Computed values

- amorphous In-Ga-Zn oxide (In:Ga:Zn = 5:1:3), O atom (neighbours Zn at 1.89 Å (which has 4 O), Zn at 2.01 Å (4 O), Zn at 2.02 Å (4 O), In at 2.31 Å (5 O); 3.3 Å from the defect) at an O vacancy (charge +2; the missing O was bonded to 2 In and 2 Zn; nearest metals In at 2.1 Å, Zn at 2.4 Å, In at 2.5 Å, Zn at 2.7 Å and Zn at 2.9 Å), 1 eV broadening, energy scale calibrated to ZnO's measured peak: r2SCAN with a full core hole (remark: not checked against measurements; a learned potential made the glass; includes a lasting rearrangement of the glass) O K-edge XAS peak cross-section (1st of 3 peaks) 1.18 Mb, O K-edge XAS peak cross-section (peak 2 of 3) 0.87 Mb, O K-edge XAS peak height (absolute cross section, 3rd of 3 peaks) 0.56 Mb
- gaseous HfCl2(NEtMe), name: dichloro(ethylmethylamido)hafnium: G0W0@ωB97X-D3(BJ)//ωB97X-D3(BJ) (remark: not checked against measurements) ionization energy of occupied level 7, counted from the highest, degenerate levels grouped 12.5 eV, ionization energy of occupied level 8, counted from the highest, degenerate levels grouped 13.1 eV, ionization energy of occupied level 9, counted from the highest, degenerate levels grouped 13.2 eV, ionization energy of occupied level 10, counted from the highest, degenerate levels grouped 13.2 eV, ionization energy of occupied level 11, counted from the highest, degenerate levels grouped 14.0 eV, ionization energy of occupied level 12, counted from the highest, degenerate levels grouped 15.0 eV
- amorphous In-Ga-Zn-O (In:Ga:Zn = 10:1:1), In atom (bonded to 6 O; 2.67 Å from the defect) at interstitial H (charge -1; as a hydroxyl; nearest metals In at 2.7 Å, In at 2.8 Å, Zn at 2.9 Å, In at 3.2 Å and In at 3.3 Å): LAK on r2SCAN geometries (remark: such values missed their lab check, which had only other elements; a learned potential made the glass; it may ionize in a larger cell; metals trap two of the electrons, and in HSE06 such forms are almost never as stable as charge +1) ¹¹⁵In quadrupole coupling C_Q (eQV_zz/h) 182 MHz
- SiMe4 adsorbed on bare Pd(111), coverage 0.95 per nm², intact: r2SCAN+rVV10 adsorbate charge state from Bader charge analysis (net charge, electron gain negative) 0.02 e, adsorption-induced work function change -0.55 eV
- HfZrO4 (Pc), Si–N defect pair (Si_Hf–N_O), polar orthorhombic phase, Hf and Zr in alternate (001) planes, charge +2, at a 4-fold site of O, C1 symmetry, atom: the defect's N, with 1 O, 1 Si and 1 Zr as neighbours: r2SCAN highest single-atom vibrational wavenumber with all other atoms frozen 783 1/cm, ν̃_E (intermediate-stiffness axis, all other atoms fixed) 668 1/cm, Einstein wavenumber along the softest principal axis (all other atoms fixed) 360 1/cm
- amorphous Ga-Zn-O with Ga:Zn = 1:2, Ga atom (bonded to 5 O; 2.94 Å from the defect) at interstitial H (charge -1; as a hydroxyl; nearest metals Zn at 2.4 Å, Zn at 2.4 Å, Zn at 2.4 Å, Zn at 2.7 Å and Ga at 2.9 Å): HSE06 on r2SCAN geometries (remark: such values missed their lab check; a learned potential made the glass; it may ionize in a larger cell; metals trap two of the electrons, and in HSE06 such forms are almost never as stable as charge +1; includes a lasting rearrangement of the glass) ⁷¹Ga QCC (C_Q) -20.3 MHz
- product complex of the gas-phase ligand exchange Cu(acac)2 + Al(C2H5)3 → Cu(C2H5)(acac) + Al(C2H5)2(acac), doublet; acac: acetylacetonate: r2SCAN-D4//ωB97X-D3(BJ) (remark: not checked against measurements) enthalpy minus the summed enthalpies of the isolated reactants, all at 298 K -154.4 kJ mol⁻¹
- low-cristobalite SiO2(101) (single-silanol coverage: 4.9 nm⁻²), band of the Si-O stretch of OH bonded to Si and Sn (one mode per cell) at the reacting site before the step Sn-O-H* + HfCl4 → Sn-O-HfCl3* + HCl (earlier: SnCl4 binds at O-H and loses Cl as HCl, then H2O replaces the grafted group's Cl with OH, releasing HCl (three times)), 1.6 nm² cell: PBEsol (remark: such values missed their lab check in r2SCAN+rVV10) harmonic normal-mode frequency 810 1/cm